Simulation summary

| Formula | Symmetry | Method | Plasma energy [eV] | rms Fermi velocity ⟨v_F²⟩^(1/2) [×10⁵ m/s] | λ × ρ0 [×10⁻¹⁶ Ω m²] | ħω_p,min [eV] | Largest intraband plasma frequency [eV] | Resistivity–mean free path product along the best axis [×10⁻¹⁶ Ω m²] |
|---|---|---|---|---|---|---|---|---|
| Co3Pd2Ga8 | Cmmm | r2SCAN meta-GGA | 3.97 | 5.74 | 19.2 | 2.97 | 5.39 | 11.0 |